formula  symmetry  functional  formation energy [eV per atom]
Ac2HgO2S2  P-3m1  r2SCAN+rVV10  -2.43
SrLaPd4Sn2  P-6m2  DFT (r2SCAN)  -0.80
TaNb3Se8  R-3m  r2SCAN+rVV10  -0.94
TlLuSiS4  P212121  DFT (r2SCAN)  -1.31
Sr2CuAu4Ge3  P-4m2  DFT (r2SCAN)  -0.49
PdSe2Cl6  C2/c  r2SCAN+rVV10  -0.54
Cs3Tl3CuBr8  C2/m  r2SCAN+rVV10  -1.20
La2ScCu2  P4/mbm  DFT (r2SCAN)  -0.08
Co6ZnGa5  Cmmm  DFT (r2SCAN)  -0.16
NaInI4  P21/c  r2SCAN+rVV10  -0.90
Sr2NiRh2  Cmce  DFT (r2SCAN)  -0.20
Sc2CrGaC  P4/mmm  DFT (r2SCAN)  -0.55
RbCuH2  Fddd  DFT (r2SCAN)  -0.19
Zn(IO3)2·2H2O  P-1  r2SCAN+rVV10  -0.84
Cu7Au4Ge  P-1  DFT (r2SCAN)  0.05
Ba3SrSb2  Immm  r2SCAN+rVV10  -1.09